{"compound": "V6IrGa", "space_group": "Pm-3", "method": "DFT-HSE06", "enthalpy of formation [eV atom⁻¹]": -0.44}
{"compound": "RuNiZn2", "space_group": "P4/mmm", "method": "r2SCAN+rVV10", "enthalpy of formation [eV atom⁻¹]": -0.06}
{"compound": "ordered Mg0.5Hg0.5Se", "space_group": "P3m1", "method": "SOGGA11", "enthalpy of formation [eV atom⁻¹]": -0.73}
{"compound": "Ga2Te2S", "space_group": "Cc", "method": "GAM", "remark": "doubtful: it includes the strain energy of another functional's geometry", "enthalpy of formation [eV atom⁻¹]": -0.40}
{"compound": "La4Ga2Pb3Ge3", "space_group": "C2", "method": "DFT-r2SCAN", "enthalpy of formation [eV atom⁻¹]": -0.63}
{"compound": "La2Al3Si", "space_group": "Pmm2", "method": "DFT-HSE06", "enthalpy of formation [eV atom⁻¹]": -0.68}
{"compound": "LiYAuAl", "space_group": "F-43m", "method": "MACE-MPA-0 (machine-learned potential)", "enthalpy of formation [eV atom⁻¹]": -0.58}
{"compound": "Sr4CaS5", "space_group": "I4/mmm", "method": "WC", "enthalpy of formation [eV atom⁻¹]": -2.36}
{"compound": "RbHgInF6", "space_group": "P312", "method": "DFT (LDA)", "remark": "doubtful: it includes the strain energy of another functional's geometry", "enthalpy of formation [eV atom⁻¹]": -2.36}
{"compound": "RuCo2Al3", "space_group": "P4/mmm", "method": "DFT-PBEsol", "enthalpy of formation [eV atom⁻¹]": -0.62}
{"compound": "HfSi", "space_group": "Cmcm", "method": "WC", "remark": "doubtful: it includes the strain energy of another functional's geometry", "enthalpy of formation [eV atom⁻¹]": -0.87, "measured": "HfSi (Pnma): formation enthalpy = -142 kJ/mol (298 K)"}
{"compound": "Ba3La4O9", "space_group": "R3", "method": "PBEsol+D3", "enthalpy of formation [eV atom⁻¹]": -3.32}
{"compound": "Na2CuTaS4", "space_group": "I-42m", "method": "DFT-PBEsol", "enthalpy of formation [eV atom⁻¹]": -0.87}
{"compound": "Co3PdSi4", "space_group": "R3", "method": "DFT (LDA)", "enthalpy of formation [eV atom⁻¹]": -0.64}
{"compound": "Al4S2Te3Se", "space_group": "P1", "method": "DFT-PBEsol", "enthalpy of formation [eV atom⁻¹]": -0.65}
{"compound": "ZnCdAl2As2O2", "space_group": "P21", "method": "DFT-HSE06", "enthalpy of formation [eV atom⁻¹]": -1.06}